## CsBr2Cl (space group Pmc21), gap: HSE06, wavelength: 589, thickness: 500
HSE06 (with r2SCAN's spin-orbit coupling added) results
calculated band gap in the presence of spin-orbit coupling: 3.25 eV
calculated offset of the smallest direct gap above the band gap in the presence of spin-orbit interaction: 0.04 eV

## NiRhH2 (space group P4/nmm)
r2SCAN results
E_f: 0.03 eV per atom

## tetragonal Mg2In3Sb4Cl (space group I-4m2)
a calculation of effective masses (r2SCAN on HSE06's structure, without spin-orbit coupling) results
mean hole effective mass m_h*: 1.02 mₑ
electron DOS mass: 0.04 mₑ
electron effective mass in the lightest direction: 0.05 mₑ
m*_e along the heaviest axis: 0.05 mₑ
energy separation to the next conduction band at the CBM: 1.34 eV
density of states effective mass of holes m_dh: 2.49 mₑ

## rhombohedral TlBO3 (space group R-3c)
r2SCAN results
density ρ: 7.58 g cm⁻³
E_hull (compound itself excluded from the hull): -39 meV/atom
E_coh: 5.06 eV per atom

## LiCd2BrCl4 (space group R3m)
HSE06+D3 results
optical dielectric constant: 3.18
wavenumber of the lowest optical phonon at the Γ point: 20 cm⁻¹
highest optical phonon frequency for q → 0 including the nonanalytic term: 474 cm⁻¹
lowest principal value of static ε_r: 7.45

## tetragonal MgGaAl (space group I4_1/amd)
r2SCAN results
cell volume per atom: 17.8 Å³/atom

## trigonal CsSc(SO4)2 (space group P-3m1)
r2SCAN+rVV10 results
magnetic moment per atom: 0.00 μB per atom

## orthorhombic RbCuSc2Se4 (space group Cmcm)
r2SCAN+rVV10 results
electron band mass: 0.94 mₑ

## LiCa2Si3 (space group Fmmm)
r2SCAN results
width of the photon-energy interval showing hyperbolic behaviour: 0.06 eV
chroma C*: 4
L*: 70
a* (CIE 1976 L*a*b*): -3
b* value: -3
smallest principal plasma frequency ħω_p: 1.56 eV

## GaSiO2(PO4) (space group P1)
r2SCAN results
magnetic moment per atom: 0.00 μB per atom

## monoclinic BaTh2C6 (space group C2/m)
vdW-DF3-opt2 results
magnetic moment per atom: 0.00 μB per atom

## tetragonal SrCaPb2S4 (space group P4mm)
r2SCAN results
heavier-carrier mean m*: 0.32 mₑ